Computed values

PbMgSe2 [P4/mmm, no. 123] (ordered, space group P-1, 67% unlike pairs) was studied in PBEsol, where its formation enthalpy equals -0.78 eV atom⁻¹.
Within rSCAN, PdSbSe [P213, no. 198] (remark: doubtful: it includes the strain energy of another functional's geometry) is found to have a formation enthalpy of -0.44 eV atom⁻¹.